{"compound": "a-InGaO (In:Ga = 2:1)", "system": "In atom (bonded to 4 O and 1 H; to 6 O without the defect; 2.14 Å from the defect) at an O vacancy holding two H (charge 0; as two H on metals; the missing O was bonded to 4 In; nearest metals In at 2.1 Å, In at 2.2 Å, In at 2.6 Å, In at 2.6 Å and In at 3.5 Å)", "method": "DFT (r2SCAN)", "remark": "such values missed their lab check, which had only other elements; a learned potential made the glass", "C_Q(¹¹⁵In) [MHz]": 205, "asymmetry parameter of the nuclear quadrupole interaction": 0.82}
{"compound": "CH2CHCH(CH2)O on the (111) surface of iridium", "method": "r2SCAN+rVV10//rev-vdW-DF2", "remark": "the same calculation in rev-vdW-DF2 missed its lab check", "formation energy relative to CH4(g), H2O(g) and H2(g) [eV]": 3.42}
{"compound": "amorphous InGaZnO4", "system": "O atom (bonded to 1 In and 2 Ga; 2.78 Å from the defect) at an O vacancy holding one H (charge +1; as H on metal; the missing O was bonded to 2 Ga and 1 Zn; nearest metals Ga at 1.8 Å, Zn at 1.8 Å, Ga at 2.9 Å, Zn at 3.8 Å and Ga at 3.9 Å)", "method": "DFT (r2SCAN)", "remark": "such values missed their lab check; a learned potential made the glass", "NQCC C_Q for ¹⁷O [MHz]": 6.47, "asymmetry parameter of the nuclear quadrupole interaction": 0.17}
{"compound": "Mo(110) with adsorbed cyclo-C(CH2CH3)CH2CH2CH2CH", "method": "rev-vdW-DF2", "remark": "this method missed its lab check", "surface binding energy of the adsorbate, E_b (negative if bound) [eV]": -1.71, "formation energy w.r.t. CH4(g) + H2(g) [eV]": 4.18}
{"compound": "Ge vacancy near the interface of coherently strained Si0.75Ge0.25 on a Si(001) substrate", "system": "in Si0.75Ge0.25, 0.7 Å from interface 1, bonded to 4 Si atoms", "method": "DFT (r2SCAN)", "remark": "one site in one model; the defect moves or rebonds away from this site; the same calculation in HSE06 missed its lab check", "trap energy E_T − E_V for the -1/-2 transition, with respect to the Si0.75Ge0.25 valence band [eV]": 0.53}
{"compound": "clean RuAl(110)", "system": "C atom (in C10H9Co2O4; bonded to C and 2 Co, and to 2 Ru of the surface) of reacted dicobalt hexacarbonyl tert-butylacetylene (split into C10H9Co2O4 (on Al and Ru), 2 × CO (on Ru) and H (on Ru)), surface coverage 1.00 nm⁻²", "method": "r2SCAN ΔSCF on r2SCAN+rVV10 geometries", "remark": "not checked against measurements; other products may be lower", "core-level C 1s binding-energy shift (relative to C bonded to H, C and 2 Co in gaseous CCTBA, after adding the adsorbate-free surface's work function) [eV]": -1.38, "initial-state part of the C 1s shift (relative to C bonded to H, C and 2 Co in gaseous CCTBA, after adding the adsorbate-free surface's work function) [eV]": 0.77, "final-state (screening) part of the C 1s shift (relative to C bonded to H, C and 2 Co in gaseous CCTBA, after adding the adsorbate-free surface's work function) [eV]": -2.15}
{"compound": "the transition state of the gas-phase ligand exchange ScBr3 + SiH2Cl2 → ScBr2Cl + SiH2BrCl", "system": "singlet path", "method": "ωB97X-D3(BJ)", "breaking Sc–Br bond length [Å]": 2.54, "MBO of the breaking Sc–Br bond": 0.67, "breaking Si–Cl bond length [Å]": 2.36, "MBO of the breaking Si–Cl bond": 0.62, "distance between the Sc and Cl atoms of the bond being made [Å]": 2.43, "Sc–Cl Mayer bond order (forming bond)": 0.61}
{"compound": "aqueous reaction between the HF2⁻ anion and SiF3-CH2SiH3 (a cluster analogue of SiC or SiCO) that breaks the Si–C linkage", "system": "explicit solvation by 3 further H2O, 1 mol dm⁻³ etchant, by an associative mechanism", "method": "ωB97M-V/SMD//B3LYP-D4", "remark": "this method missed its lab check", "free energy of the product complex with respect to the isolated reactants at 25 °C [kJ/mol]": -90.8}
{"compound": "Al substituting for Si at the coincidence interface of C54 TiSi2(001) with Ru(0001)", "system": "one solute atom per 0.79 nm², matched at 1:3 surface cells, rotated by 29.9°, Ru strained by 2% and 1.4%, with a the shortest axis and c the longest", "method": "DFT (r2SCAN)", "remark": "not checked against measurements; an idealized interface, with no sites tried inside the Ru; the conductor would break within itself first", "free-surface segregation energy from a substitutional site in bulk TiSi2 (negative if bound) (solute on the Ru fracture surface) [eV]": -0.48}
{"compound": "solid Ru(C10H14)(acac)2 (C10H14 has SMILES CC1=CCC2C=CCC1C2)", "system": "crystalline molecular solid, P21/c symmetry, primitive-cell Z = 4", "method": "rev-vdW-DF2", "average Ru–O bond length [Å]": 2.078, "average Ru–C bond length [Å]": 2.203, "smallest intermolecular H–H separation [Å]": 2.03, "smallest intermolecular C–H separation [Å]": 2.63, "smallest intermolecular O–H separation [Å]": 2.46}
{"compound": "gas-phase ion-pair formation e⁻ + EtCpH → C6H7⁺ (SMILES [CH2]C1=CC=CC1) + CH3⁻ + e⁻", "system": "parent molecule: 1-ethylcyclopentadiene", "method": "B2GP-PLYP-D3(BJ)//ωB97X-D3(BJ)", "remark": "not checked against measurements", "thermochemical threshold E_th(0 K) [eV]": 9.75}
{"compound": "the gas-phase reaction Y(NH2)3 → Y(NH2)2 + NH2", "method": "PBE0-D3(BJ)", "Y-N bond distance to the departing ligand in the reactant complex [Å]": 2.150, "overall Wiberg-Mayer bond order between the leaving ligand and the rest of the complex": 0.96, "relaxed force constant of the breaking bond [N/m]": 230, "Bader charge of the leaving ligand in the reactant [e]": -0.72, "D_e (frozen fragment geometries) [kJ/mol]": 405}
{"compound": "HfZrO4", "space_group": "P-1", "system": "Ge-for-Hf substitution, alloy with ordered site occupancies", "method": "DD-RSH-CAM", "closest germanium–oxygen distance, charge state +2 [Å]": 1.80, "off-centre displacement of the Ge atom at charge +2 [Å]": 0.25, "closest germanium–oxygen distance, charge state 0 [Å]": 1.85, "off-centre displacement of the Ge atom at charge 0 [Å]": 0.20, "closest germanium–oxygen distance, charge state -2 [Å]": 1.91, "off-centre displacement of the Ge atom at charge -2 [Å]": 0.34}
{"compound": "aqueous cleavage of the B-O bond of [B(OH)F2-OSiH3]⁻ (a cluster model of borosilicate glass) by F⁻", "system": "3 additional explicit waters, etchant concentration 1 mol/L, direct mechanism with no adduct formation, alternative to the lowest-energy path located", "method": "ωB97M-V/SMD//B3LYP-D4", "remark": "this method missed its lab check; continuum solvation is poor at so high a charge", "ΔG‡(25 °C, largest rise from reactants or any earlier minimum) [kJ/mol]": 154.3}
{"compound": "Sn(NMe2)4 adsorbed on α-cristobalite SiO2(101) with 2.4 OSiMe3 and 2.4 OH per nm²", "system": "associative (non-dissociative) adsorption at 0.61 nm⁻²", "method": "r2SCAN+rVV10", "remark": "one of several forms of this termination; at best metastable, as a reacted form is lower in r2SCAN+rVV10", "E_def,surf [eV]": 0.50, "adsorbate deformation energy [eV]": 0.23, "interaction energy between the deformed adsorbate and the deformed surface [eV]": -1.58, "nonlocal dispersion contribution to the adsorption energy [eV]": -0.90}
{"compound": "NaCl-type MgO–BeO superlattice with (111) orientation", "system": "sublayers of 3 and 1 cation planes, respectively, stress-free C2/m structure", "method": "r2SCAN+rVV10", "remark": "not checked against measurements; the rock-salt cell is probably only metastable", "average Mg–ligand bond length [Å]": 2.083, "minimum bond length around Mg [Å]": 1.949, "Mg effective coordination number": 5.7, "maximum Mg displacement from the ideal position [Å]": 0.33, "average Be–ligand bond length [Å]": 1.621, "minimum bond length around Be [Å]": 1.485}
{"compound": "clean (100)-oriented tungsten surface", "system": "one impact of a neutral 15 eV He atom, incidence: normal, impact parameters: 1.21 Å and 1.58 Å (two first-layer W atoms), slab temperature: 0 K, depth origin: topmost host atom, positive downward", "method": "r2SCAN molecular dynamics", "remark": "one trajectory, not a mean", "distance from the projectile to the nearest atom at 18.2 fs [Å]": 1.45, "distance from the projectile to the nearest atom at 22.2 fs [Å]": 1.24, "distance from the projectile to the nearest atom at 28.8 fs [Å]": 1.51, "distance from the projectile to the nearest atom at 38.3 fs [Å]": 1.61, "distance from the projectile to the nearest atom at 44.7 fs [Å]": 2.41, "distance from the projectile to the nearest atom at 50.6 fs [Å]": 3.50}
{"compound": "a-HfO2 (6.7 OH/nm²)", "system": "reaction O-H* + HfCp(NMe2)3 → O-Hf(C5H5)(NMe2)2* + HNMe2 (HfCp(NMe2)3 = (cyclopentadienyl)tris(dimethylamido)hafnium) at a full inhibitor layer of butylamine (bound by BuNH2 + OH* → C4H10N* + H2O; 4.2 per nm²), less one molecule per cell,, cell footprint 1.19 nm²", "method": "r2SCAN+rVV10", "remark": "not checked against measurements; a surface atom is drawn up, over an unknown barrier; one patch of a glass that a learned potential made; the separated products may be too high", "ΔE_rxn (separated reactants → separated products) [eV]": 0.09}
{"compound": "gas-phase dissociative ionization e⁻ + GeMe2Cl → GeMe2 + Cl⁺ + 2 e⁻", "method": "CCSD(T)//ωB97X-D3(BJ)", "remark": "not checked against measurements; a structure keeps a stray imaginary mode", "thermochemical threshold E_th(0 K) [eV]": 15.99}
{"compound": "pair of neutral Cr and Ta atoms in vacuum", "system": "lowest state found, impact parameter b = 0, vs. E_cm", "method": "scalar-relativistic LDA", "remark": "not checked against measurements; lacks spin-orbit coupling, which matters here", "distance of closest approach at 1 eV [Å]": 1.504, "distance of closest approach at 3 eV [Å]": 1.460, "distance of closest approach at 10 eV [Å]": 1.364, "distance of closest approach at 30 eV [Å]": 1.224, "distance of closest approach at 100 eV [Å]": 1.025}
{"compound": "rutile TiO2 with 4 Ti replaced by Sn in a supercell of 8 formula units", "system": "single quasirandom supercell with Cm symmetry at zero stress, a ≤ b along the ideal rutile axes", "method": "PBEsol on r2SCAN+rVV10 geometries", "remark": "not checked against measurements", "mean Born dynamical charge of oxygen in the a direction [e]": -2.53, "mean Born effective charge Z*_bb of O [e]": -2.53, "average c-axis Born charge of oxygen [e]": -2.96}
{"compound": "the gas-phase reaction Sc(Me-amd)Cp2 → Sc(Me-amd)Cp + Cp", "system": "Me-amd: N,N'-dimethylacetamidinate", "method": "r2SCAN-D4//PBE0-D3(BJ)", "remark": "not checked against measurements", "reaction enthalpy at 298 K [kJ/mol]": 390.7}
{"compound": "bilayer of WSSe (Se-W-S from the bottom) on WSe2 sliding from AbA BcB to AbA CaC stacking", "system": "stacking written from the bottom layer up, anion sites capitalized, lattice mismatch fully accommodated by strain", "method": "DFT (LDA)", "remark": "not checked against measurements; the LDA lacks long-range dispersion", "interlayer E_bind for AbA CaC stacking [meV/Å^2]": 12.28}
{"compound": "reaction VOBr(g) + e⁻ → VBr⁺(g) + O(g) + 2e⁻", "method": "B2GP-PLYP-D3(BJ)//ωB97X-D3(BJ)", "remark": "not checked against measurements", "thermochemical threshold E_th(0 K) [eV]": 14.01}